r²SCAN+rVV10 with HSE06 band edges run on Ag₂O(100) [Pn3̄m]/SnSe₂(0001) [P3̄m1] interface finished: valence offset (film less substrate) = 0.566 eV, conduction offset (film less substrate) = 0.328 eV
r²SCAN+rVV10 run on ZrO₂(001) [P4₂/nmc]/AgYTe₂(001) [P4̄2₁m] interface finished: work of separation = 0.624 J/m², shortest distance across = 2.32 Å, interface dipole = -0.168 eV